Simulation summary

According to r2SCAN+rVV10, the reaction Hf-O-H* + GaMe3 → Hf-O-GaMe2* + CH4 (next cycle's ligand exchange; following O-H* + HfCl4 → O-HfCl3* + HCl and then O-HfCl3* + H2O → O-HfCl2(OH)* + HCl and then O-HfCl2(OH)* + H2O → O-HfCl(OH)2* + HCl and then O-HfCl(OH)2* + H2O → O-Hf(OH)3* + HCl; the grafted Hf is bonded to one O and one OH of the surface) on α-cristobalite SiO2(101) with 4.9 single silanols per nm² (1.63 nm² cell) has a Bader atomic charge Q(O) of the reacting atom in the transition-state structure of -1.29 e, a Bader atomic charge Q(H) of the reacting atom in the transition-state structure of 0.49 e, a Bader atomic charge Q(Ga) of the reacting atom in the transition-state structure of 1.43 e and a Bader atomic charge Q(C) of the reacting atom in the transition-state structure of -0.46 e.
According to r2SCAN+rVV10, the reaction O-H* + Hf(NMe2)4 → O-Hf(NMe2)3* + HNMe2 (Hf(NMe2)4 = tetrakis(dimethylamido)hafnium) at a full inhibitor layer of hexamethyldisilazane (bound by SiMe3(NHSiMe3) + H* → SiC3H9* + SiC3H11N; 2.5 per nm²) on amorphous HfO₂ surface with an OH density of 6.7 nm⁻² (1.19 nm² surface unit cell) (remark: one patch of a glass that a learned potential made) has a Bader atomic charge of the O atom taking part in the reaction, at the transition state of -1.32 e, a Bader atomic charge of the H atom taking part in the reaction, at the transition state of 0.58 e, a Bader atomic charge of the Hf atom taking part in the reaction, at the transition state of 2.48 e and a Bader atomic charge of the N atom taking part in the reaction, at the transition state of -1.23 e.